First-principles data

formula, system, functional, remark, result
amorphous WO3, "one H2 molecule, at one cell's bottleneck, centred 3.45 Å from the nearest atom of the undisturbed glass, closest contact H to O 3.09 Å", r2SCAN+rVV10, "not checked against measurements; a learned potential made the glass; its cells are open ones, with large voids; the top is approximate, as no saddle converged", "barrier to permeation (highest point of the easiest path through the glass, relative to the free gas) -0.03 eV; barrier to diffusion (highest point of the easiest path through the glass, relative to the lowest site) 0.12 eV; zero-point correction to the barrier to permeation 0.03 eV"
GeS2 (amorphous), "one CH4 molecule, at the bottleneck of one simulation cell, centered 2.02 Å from the nearest atom of the unperturbed glass, shortest guest–host contact H···S 2.69 Å", r2SCAN on r2SCAN+rVV10 geometries, "not checked against measurements; a learned potential made the glass; the top is approximate, as no saddle converged", "barrier to permeation (highest point of the easiest path through the glass, relative to the free gas) 0.88 eV; barrier to diffusion (highest point of the easiest path through the glass, relative to the lowest site) 0.75 eV"